Task: estimate the DFT (r2SCAN) result for a Ga atom (bonded to 4 O; 3.80 Å from the defect) at interstitial H (charge +1; as a hydroxyl; nearest metals Ga at 2.3 Å, Ga at 2.6 Å, In at 2.8 Å, In at 3.1 Å and In at 3.1 Å) in amorphous InGaZnO4 (cooled at 3 K/ps) (remark: not checked against measurements; a learned potential made the glass; without the cell's charged background, about 0.2 eV higher per unit of positive charge; with the core hole its sign may differ).
Answer: Ga 1s XPS binding energy shift (initial-state approximation) referenced to the mean of all Ga sites in the defect-free film -0.17 eV and Ga 1s binding energy shift in the initial-state approximation, relative to the same atom without the defect -0.01 eV